Simulation summary

At the HSE06 hybrid DFT level, Hf$_2$Cu$_2$In$_2$Se$_5$S (space group Pm, monoclinic) (+3% [100] uniaxial strain) shows a theoretical band gap of 0.98 eV.
According to HSE06 hybrid DFT, Rb2KAg3Sb2 (space group R-3m) (+1% biaxial strain in the (10-10) plane) has a theoretical smallest direct gap of 1.922 eV.
According to MS-B86bl, VSc$_3$O$_6$ (space group R3, rhombohedral) (remark: doubtful: it includes the strain energy of another functional's geometry) has an energy of formation of -3.12 eV per atom.
According to SevenNet-0 (machine-learned potential), VK$_2$FCl$_4$ (space group P4/mmm, tetragonal) has an elastic constant C44 of 7.43 GPa, a Poisson's ratio (Hill average) of 0.293, a longitudinal speed of sound in a polycrystal of 3.571 km/s, a transverse speed of sound in a polycrystal of 1.931 km/s and an elastic Debye temperature of 212.2 K.
At the GGA-PBEsol level, Mn$_5$Ge (space group P$\bar{6}$2m, hexagonal) shows an elastic constant C33 of 488.0 GPa, an elastic constant C44 of 82.48 GPa, a Poisson's ratio (Hill average) of 0.349, a longitudinal speed of sound in a polycrystal of 6.785 km/s, a transverse speed of sound in a polycrystal of 3.268 km/s and an elastic Debye temperature of 495.1 K.
At the GGA-PBEsol level, Cs$_3$O$_4$F (space group I4/mmm, tetragonal) shows a volume of 23.4 Å³ per atom.
According to r2SCAN meta-GGA, SnScN (space group P$\bar{6}$m2, hexagonal) (under 10 GPa) has a lattice constant a of 3.253 Å, a lattice constant c of 10.37 Å, a density of 6.209 g/cm³, a mean distance to the nearest neighbour of 2.340 Å and a mean distance from the Sn site to its first shell of neighbours of 2.988 Å.
At the HSE06 hybrid DFT level, VMgF$_6$ (space group C2/m, monoclinic) (biaxial ε$_∥$ = +1%, (100) plane) shows a theoretical band gap of 3.06 eV.
At the GGA-PBEsol level, SnCu$_6$O$_8$ (space group Fm$\bar{3}$m, cubic) (under 6 GPa) shows a volume of 12.2 Å³ per atom.
According to GGA-PBEsol, InPS2Se2 (space group P1) has a static permittivity of 10.7.
At the PET-OMat-S (machine-learned potential) level, ZnCoBa$_2$N$_2$ (space group Pmmm, orthorhombic) shows a volume of 20.3 Å³ per atom.
At the r2SCAN+SOC level, Ru$_6$NbTi$_5$ (space group Immm, orthorhombic) shows an energy of formation of -0.76 eV per atom.